Calculated properties

Formula & Symmetry & Case & Theory & Remark & Energy relative to the C2 ordering with 67% unlike pairs [meV/atom] \\
\hline
triclinic ZrHfS2Se2 & No. 1 & ordered P1 structure with 50% unlike-atom pairs & DFT-PBE & doubtful: it includes the strain energy of another functional's geometry & 0.201 \\
SnGe2O6 & P1 & P1 order with 67% unlike pairs & rigid-ion Morse (force field) & - & 0.007 \\
SeS2 & C2 & P1 order with 33% unlike pairs & DFT (LDA) & - & -8.013 \\
triclinic GeSiS2Se2 & No. 1 & ordered P1 structure with 58% unlike-atom pairs & DFT (LDA) & - & 0.621 \\